1. Sn5Ge5Si2 (Pm), Bi substituting for Ge (next to 1 Ge and 3 Sn), 1 in 10: revTPSS (remark: doubtful: it includes the strain energy of another functional's geometry) energy of substitution 0.80 eV
2. VNbO4 (Cmm2): GGA-PBEsol net spin moment 0.30 μB/atom
3. Ti2Ru3IrAl2 (P4/mmm), neutral Ti antisite on the Ru site (Ti_{Ru}) (next to 8 Ti), 32-atom cell, from the pure elements: r²SCAN formation energy E_f 2.12 eV
4. Sr3NbAl2O9 (P-3m1), La at the Sr position (La_{Sr}) (site 2 of 2), 16.7% La: GGA-PBEsol mean density of states in a window of roughly ±0.4 eV centred on EF 0.285 states/eV per atom